First-principles data

HSE06 on r²SCAN geometries run on amorphous InGaZnO4 of low density (5.24 g/cm³), O atom (bonded to 1 Ga and 3 Zn; 2.82 Å from the defect) at an O vacancy holding one H (charge -1; as H on metal; the missing O was bonded to 2 In and 2 Zn; nearest metals Zn at 2.1 Å, In at 2.2 Å, In at 2.3 Å, Zn at 2.3 Å and Ga at 3.4 Å) (remark: such values missed their lab check; a learned potential made the glass; it may ionize in a larger cell; metals trap two of the electrons, and in HSE06 such forms are almost never as stable as charge +1) finished: ¹⁷O C_Q = -3.15 MHz